crystal & symmetry & case & method & remark & result \\
\hline
a shorted capacitor of wurtzite AlN (0001) between Ru(0001) electrodes & - & 8 cation planes thick, hcp Ru strained to fit the film, abrupt single-domain model, with 1/3 H added for each outermost cation at its top interface, polarized toward the top interface & TASK on r2SCAN+rVV10 geometries & the same calculation in HSE06 missed its lab check & electron Schottky barrier height with polarization pointing away from the interface 3.84 eV; electron Schottky barrier height with polarization pointing toward the interface 3.93 eV; p-type SBH (polarization away from the interface) 2.17 eV; Schottky barrier for holes Φ$_{Bp}$ (P toward the contact) 2.08 eV \\
reaction IrCl(CO)3* → Ir(CO)3* + Cl* on Si-terminated IrSi(011) (axes b < a < c) precovered with 7.6 CH3 per nm² & - & supercell area of 1.57 nm² & r2SCAN+rVV10//rev-vdW-DF2 & the same calculation in rev-vdW-DF2 missed its lab check on clean surfaces' barriers; the saddle has no imaginary mode on a rigid slab; the surface itself rearranges; the layer rearranges into a higher form than its reference, and a lower one may exist & energy of the activated complex relative to the reactant in the gas phase 0.08 eV \\
α-cristobalite SiO2(101) with 4.9 single silanols per nm² & - & band of the O-H stretch of weakly hydrogen-bonded OH bonded to Si (the lower in wavenumber of 2 such; one mode per cell) at the reacting site after the step O-Ru(C5H5)* + H2O + H2O → O-Ru(OH)* + CpH + H2O (earlier: RuCp2 binds at O-H and loses Cp as CpH), 1.6 nm² cell & rev-vdW-DF2 & such values missed their lab check in r2SCAN+rVV10; the product may have lower forms & harmonic vibrational frequency 3552 cm^-1 \\
PtAl2 & Fm-3m & interstitial B, B takes a site of Pt and pushes that atom out, under 1 bar each of B2H6 and H2, if no compound forms & r2SCAN+rVV10 on rescaled r2SCAN geometries & not checked against measurements; the lowest interstitial has a host atom off its site, which may take a high barrier to reach; in the undisturbed crystal it would dissolve less, bind to vacancies much more strongly and perhaps move faster & log10 of the boron solubility (atoms per host atom) at 100 °C -9.9; log10 of the boron solubility (atoms per host atom) at 400 °C -2.8 \\
non-crystalline In–Ga–Zn oxide with [In]:[Ga]:[Zn] = 1:2:1 & - & Ga atom (bonded to 4 O; 3.93 Å from the defect) at interstitial H (charge -1; as a hydroxyl; nearest metals Zn at 2.5 Å, Ga at 2.5 Å, Ga at 2.6 Å, Zn at 2.9 Å and Ga at 3.1 Å) & LAK on r2SCAN geometries & such values missed their lab check; a learned potential made the glass; it may ionize in a larger cell; metals trap two of the electrons, and in HSE06 such forms are almost never as stable as charge +1; includes a lasting rearrangement of the glass & C_Q(⁷¹Ga) 18.4 MHz \\
non-crystalline In–Ga–Zn oxide with [In]:[Ga]:[Zn] = 3:1:2 & - & O atom (bonded to 2 In, 1 Ga and 1 Zn; to 1 In, 1 Ga and 1 Zn without the defect; 3.81 Å from the defect) at interstitial H (charge +1; as a hydroxyl; nearest metals Ga at 2.3 Å, In at 2.7 Å, In at 2.7 Å, In at 2.9 Å and In at 2.9 Å) & HSE06 on r2SCAN geometries & such values missed their lab check; a learned potential made the glass; includes a lasting rearrangement of the glass & oxygen-17 quadrupolar coupling C_Q -3.20 MHz \\
monoclinic HfO2 & P21/c & Al on Hf's site next to interstitial Li, charge +1, spin 1/2, about C1 symmetry, nucleus: O with 1 Al at 1.90 Å, 1 Li at 1.92 Å, 1 O at 2.17 Å and 2 Hf at 2.20 to 2.74 Å, with the most spin & r2SCAN on HSE06 geometries & - & ¹⁷O quadrupolar coupling constant C$_{Q}$ -8.15 MHz; integrated spin magnetization in the atom's Voronoi volume 0.498 electrons \\
amorphous InZnO_x (In/Zn = 1/2) & - & O atom (neighbours Zn at 1.96 Å (which has 4 O), Zn at 1.98 Å (4 O), In at 2.14 Å (5 O), In at 2.46 Å (5 O); 3.73 Å from the defect) at an O vacancy (charge +2; the missing O was bonded to 5 Zn; nearest metals Zn at 2.0 Å, Zn at 2.1 Å, Zn at 2.1 Å, Zn at 2.5 Å and Zn at 2.5 Å), broadening width 1 eV, energies corrected to reproduce the experimental peak in ZnO & LAK with a full core hole on r2SCAN geometries & such values missed their lab check; a learned potential made the glass; includes a lasting rearrangement of the glass & O K-edge absorption threshold (taken at a cross-section of 0.25 Mb) 531.46 eV; center of mass of the O K-edge XAS spectrum between 528 and 548 eV 538.07 eV; O K-edge NEXAFS peak position (1st of 2) 532.8 eV; position of the 2nd of 2 oxygen K-edge absorption peaks 538.0 eV \\
W2C & P-31m & Cd migration by the interstitial mechanism & r2SCAN & not checked against measurements & barrier to migration parallel to the (001) plane 1.26 eV; migration energy for three-dimensional diffusion 2.97 eV; formation energy of the highest transition state for Cd migration, referenced to bulk Cd 8.51 eV \\
Ge dangling bond (backed by three Si) with N in place of the Ge near the interface of SiO2 on relaxed Si0.75Ge0.25(001) & - & d$_{int}$ = 0.6 Å (in Si$_{0.75}$Ge$_{0.25}$, from interface #2) & TASK & one site in one model; shallow levels aren't counted & charge state stable throughout the band gap of Si$_{0.75}$Ge$_{0.25}$ 0.00 e \\
amorphous InGaO_x (In/Ga = 1/5) & - & O atom (bonded to 3 Ga; 2.93 Å from the defect) at an O vacancy holding one H (charge -1; as H on metal; the missing O was bonded to 1 In and 2 Ga; nearest metals Ga at 1.6 Å, Ga at 2.0 Å, In at 2.2 Å, Ga at 3.3 Å and Ga at 3.3 Å) & r2SCAN & such values missed their lab check; a learned potential made the glass; metals trap two of the electrons, and in HSE06 such forms are almost never as stable as charge +1 & oxygen-17 quadrupolar coupling C_Q 5.58 MHz; electric field gradient asymmetry parameter 0.16 \\
hydroxylated α-Al2O3(0001), with 15.3 bridging OH per nm² & - & reaction O-H* + Si(NMe2)4 → O-Si(NMe2)3* + HNMe2 (first ligand exchange), 1.37 nm² cell & HSE06-D3(BJ)//r2SCAN+rVV10 & - & calculated thin-slab band gap including surface states before the reaction 5.60 eV; highest occupied level of the slab relative to the vacuum level before the reaction -6.36 eV; lowest unoccupied orbital energy of the unreacted slab on the vacuum scale -0.76 eV; calculated thin-slab E$_{g}$ at the TS including surface states 4.07 eV; calculated electronic gap of the thin slab model with its surface states following the reaction and release of any volatile product 4.55 eV; highest occupied level of the slab relative to the vacuum level after the reaction and removal of any gaseous product -5.26 eV \\
N3≡Ga• dangling bond near the SiO$_{2}$/Al$_{0.25}$Ga$_{0.75}$N polar-face interfaces & - & 0.6 Å into the Al0.25Ga0.75N from interface 1, the metal face, (0001), of Al0.25Ga0.75N against SiO2, total charge 0, reaction: among the atoms of Ga-Cl + H2O, a step that breaks Al-Cl and forms Al-O & HISS & one path at one site in one model; a more direct path may be much lower; the reactants have a lower arrangement; not checked against measurements & activation barrier in the forward direction 0.28 eV \\
rock-salt GaN co-doped with 16.7 at.% Li and 16.7 at.% Ta (cation basis) & - & relaxed lattice parameters and positions (zero stress), one Ga$_{32}$Li$_{8}$Ta$_{8}$N$_{48}$ SQS, no configurational averaging & r2SCAN+rVV10 & - & mean Bader charge on Ga atoms 1.73 e; mean Bader charge on Ta atoms 2.63 e; mean Bader charge on Li atoms 0.89 e; mean Bader charge on N atoms -1.74 e \\
MoSi$_{2}$ & I4/mmm & $\mathrm{O_{i}}$ diffusion & RPBE on rescaled r2SCAN geometries & not checked against measurements & 3D migration energy barrier E$_{m}$ without zero-point correction 0.98 eV; activation energy for three-dimensional migration including r2SCAN zero-point energy 0.95 eV \\
(10$\bar{1}$0) facet of LaCl$_{3}$ & - & reaction La* + Cl* + H(Me2amd)(g) → La(Me2amd)* + HCl(g) (Me2amd = N,N'-dimethylacetamidinate) at a top La atom (originally bonded to 8 Cl), 1.96 nm² supercell & rev-vdW-DF2//r2SCAN+rVV10 & not checked against measurements & ligand uptake energy (negative = exothermic) 0.49 eV \\
antipolar orthorhombic (Pbca) Hf0.5Zr0.5O2 with Al on 6.25% of the cation sites and Ta on 6.25% of the cation sites & - & clamped to the polar phase's (001) plane at +2% biaxial strain, in its own lowest orientation, one quasi-random Hf14Zr14Al2Ta2O64 cell & r2SCAN+rVV10 & not checked against measurements & total energy referenced to the monoclinic film 78.2 meV per formula unit \\
H-passivated 4H-SiC(000$\bar{1}$), one H on each outermost C, after 1.0 HF per nm² have been taken up & - & 0.98 nm² supercell & r2SCAN+rVV10 & a rebuilt layer, which a real surface needn't reach; from a provisional projection; on the hexagonally stacked one of this polytype's two terraces & mean H-C ICOHP for added hydrogen bonded to 1 C -9.03 eV; average H–C ICOBI of added H atoms coordinated to 1 C 0.87 \\
amorphous In-Ga-Zn oxide (In:Ga:Zn = 5:1:6) & - & Zn atom (bonded to 4 O; to 5 O without the defect; 2.46 Å from the defect) at an O vacancy (charge +2; the missing O was bonded to 2 In and 2 Zn; nearest metals In at 2.2 Å, Zn at 2.5 Å, Zn at 2.5 Å, Zn at 2.9 Å and Zn at 3.2 Å) & r2SCAN & not checked against measurements; a learned potential made the glass; includes a lasting rearrangement of the glass; without the cell's charged background, about 0.2 eV higher per unit of positive charge; with the core hole its sign may differ & initial-state chemical shift of the Zn 1s binding energy from its mean in the defect-free film -0.02 eV; change in the atom's initial-state Zn 1s binding energy on introducing the defect 0.35 eV \\
•C≡Si_3 centre near the polar-face 4H-SiC/SiO$_{2}$ interface & - & 0.8 Å into the 4H-SiC from interface 2, the C face, (000-1), of 4H-SiC against SiO2, total charge -1, reaction: C-H + H in a bond of the channel → bare C + H2 & r2SCAN & one path at one site in one model; the bonds that change differ from those named; more than one step, with one saddle converged; only one step of a longer route, starting from an intermediate; the bond breaks after this top; the same calculation in HSE06 missed its lab check & energy of the transition state relative to the neutral dangling bond alone, H2 in the gas and an electron at the conduction edge of 4H-SiC 0.83 eV \\
AlSb & F$\bar{4}$3m & interstitial hydrogen at the 30° Shockley partial with an antimony core, Burgers vector 1/6⟨112⟩, line along ⟨110⟩, glide plane (111), core structure: glide set, with its core atoms paired along the line, one defect per 17.5 Å of line & r2SCAN & this method missed its lab check in Si; the core shifts or is rebuilt, so it depends on the defects' spacing; includes the potential of a charged line, which depends on the cell & dislocation binding energy for a Fermi level 0.14 eV above the valence band maximum, positive if attractive 0.23 eV; dislocation binding energy for a Fermi level 0.78 eV above the valence band maximum, positive if attractive 0.91 eV \\
GaN(10$\bar{1}$0) with one NH$_{2}$ on each surface Ga atom and one H on each surface N atom & - & S atom (in SH; bonded to H, and to Ga of the surface; accepting 2 H bonds from N, donating an H bond to N) of the adsorbed product of the step NH2* + H2S → SH* + NH3, adsorption density 1.01 nm⁻² & r2SCAN+rVV10 & the product may have lower forms & r(S-H) 1.36 Å; S–Ga(surf) bond length 2.26 Å; minimum H···A hydrogen-bond distance with this atom as acceptor A and N as donor 2.40 Å; H···acceptor distance of the hydrogen bond donated to N 2.02 Å; z coordinate relative to the highest non-hydrogen atom of the slab without adsorbate 0.4 Å \\
oxygen vacancy near the a-La$_{2}$O$_{3}$/a-SiO$_{2}$ interface & - & with the Fermi level at the a-La$_{2}$O$_{3}$ VBM and O$_{2}$ molecules as reference state, 4.6 Å into a-SiO$_{2}$ from interface 2, 2 silicon neighbors & HISS & one site in one model; not checked against measurements & formation energy of the defect with charge q = 0 5.52 eV; formation energy of the defect with charge q = -1 10.76 eV; formation energy of the defect with charge q = -2 15.85 eV \\
non-crystalline In–Ga–Zn oxide with [In]:[Ga]:[Zn] = 3:1:1 & - & O atom (bonded to 3 In and 1 Ga; 2.64 Å from the defect) at interstitial H (charge +1; as a hydroxyl; nearest metals In at 2.3 Å, In at 2.6 Å, In at 2.7 Å, In at 2.9 Å and In at 3.3 Å) & r2SCAN & such values missed their lab check; a learned potential made the glass; includes a lasting rearrangement of the glass; the sign means little, as η is near 1 & oxygen-17 quadrupolar coupling C_Q -1.96 MHz; electric field gradient asymmetry parameter 0.93 \\
cation-codoped polar orthorhombic HfO$_{2}$ containing Sc (3.12% of cation sites) and V (3.12% of cation sites) & - & σ = 0, Hf$_{30}$ScVO$_{64}$ SQS (one configuration), homogeneous P reversal through Pbcm, O anions traversing the metal planes & r2SCAN+rVV10 & this method missed its lab check; real films switch at far lower fields & intrinsic E$_{c}$ from the steepest slope of the path (forward) 16.0 MV/cm; ideal coercive field from the steepest point of the switching energy profile, backward 15.9 MV/cm \\
aqueous-phase conversion of Si(OH)$_{3}$(OGa(OH)$_{2}$(H$_{2}$O)) and H$_{3}$PO$_{4}$ into P(O)(OH)$_{2}$(OGa(OH)$_{2}$(H$_{2}$O)) and Si(OH)$_{4}$ & - & 1 M undissociated species in pure water, implicit solvent only & PBE0-D3(BJ)/SMD//B3LYP-D4 & checked against only a few measurements & ΔG$_{rxn}$ at 25 °C -26.4 kJ mol⁻¹ \\
Si-O bond breaking by HF$_{2}$⁻(aq) in SiO$_{2}$ modeled as a SiF$_{3}$-OSiH$_{3}$ cluster & - & no extra explicit waters, [etchant] = 1 mol/L, by an associative mechanism & LC-ωPBE-D3(BJ)/SMD//B3LYP-D4 & this method missed its lab check; with so few waters the separated reactants lie too high, so the etchant seems too reactive & free-energy difference at 25 °C (first intermediate, an adduct, minus separated reactants) -23.8 kJ mol⁻¹; relative Gibbs energy of TS2 (Si-F formation and H transfer, 25 °C, separated reactants = 0) 36.2 kJ mol⁻¹; free energy of intermediate 2 (an adduct) with respect to the isolated reactants at 25 °C -37.2 kJ mol⁻¹; ΔG‡ for Si-O bond cleavage via TS3 measured from the separated reactants at 25 °C -25.1 kJ mol⁻¹; ΔG of the product complex vs. separated reactants (25 °C) -42.3 kJ mol⁻¹ \\
the reaction W((CH3)3CN)2(N(CH3)2)2(g) + 12 O3(g) → W(s) + 12 CO(g) + 15 H2(g) + 2 N2(g) + 12 O2(g) & - & - & rev-vdW-DF2 & this method missed its lab check, putting depositions too far uphill & reaction energy (electronic) -18.57 eV; reaction free energy at 200 °C with each gas at 1 bar -40.81 eV; reaction free energy at 300 °C with each gas at 1 bar -44.71 eV; reaction free energy at 400 °C with each gas at 1 bar -48.60 eV \\
amorphous GaZnO_x (Ga/Zn = 5/1) & - & O atom (bonded to 3 Ga; 3.55 Å from the defect) at interstitial H (charge +1; as a hydroxyl; nearest metals Ga at 2.4 Å, Ga at 2.4 Å, Ga at 2.5 Å, Ga at 2.9 Å and Zn at 3.1 Å) & r2SCAN & such values missed their lab check; a learned potential made the glass & oxygen-17 quadrupolar coupling C_Q 4.76 MHz; electric field gradient asymmetry parameter 0.58 \\
rhombohedral LaAlO$_{3}$ & R$\bar{3}$c & $\mathrm{Cu_{Al}}$ center, net spin moment: 0 μB for charge +2, 1 μB for charge +1 & HISS & the spin is unsure; a lower electronic state was found; such barriers missed their lab check, and real ones can be far lower & hole capture barrier E$_{b}$ (classical, CCD, initial charge state q = +1) 0.09 eV; Marcus hole-capture barrier, q = +1 0.10 eV \\
amorphous Ga2O3 & - & O atom (bonded to 3 Ga; 2.40 Å from the defect) at an O vacancy (charge 0; the missing O was bonded to 4 Ga; nearest metals Ga at 1.2 Å, Ga at 1.7 Å, Ga at 2.2 Å, Ga at 2.5 Å and Ga at 3.5 Å) & LAK on r2SCAN geometries & such values missed their lab check; a learned potential made the glass & oxygen-17 quadrupolar coupling C_Q 6.54 MHz \\
Al(CH$_{3}$)$_{2}$Cl* → Al(CH$_{3}$)$_{2}$* + Cl* on Ni-precovered Al/Ni-terminated NiAl(110) (22.4 Ni/nm²) & - & supercell area of 0.94 nm² & harmonic transition-state theory on optB88-vdW//rev-vdW-DF2 & the same calculation in rev-vdW-DF2 missed its lab check on clean surfaces' barriers; an adsorbed state may be short-lived; the surface itself rearranges; the layer rearranges into a lower form than its reference; the layer rearranges into a higher form than its reference, and a lower one may exist & common logarithm of the rate constant of the back reaction in s⁻¹ per site, at 300 °C and unit coverages 8.8 \\